Q: What does transition-state theory on rev-vdW-DF2//r²SCAN+rVV10 (no better than guessing on published processes) give for the initial uptake of MoF6 with no inhibitor on bare Mo(110) versus hydroxylated wurtzite ZnO(0001), with 5.6 bridging OH per nm² (at 10 Pa precursor) (remark: this method missed its lab check on sticking probabilities; first steps on ideal surfaces, not a film's selectivity; this approach missed its lab check on selectivity; uptake on Mo(110) may be too high; uptake on ZnO may be too high)?
A: The log10 of the uptake rate on Mo(110) over that on ZnO (250 °C) is 0.0, the log10 of the uptake rate on Mo(110) over that on ZnO (400 °C) is 0.0 and the log10 of the uptake rate on Mo(110) over that on ZnO (550 °C) is 0.0.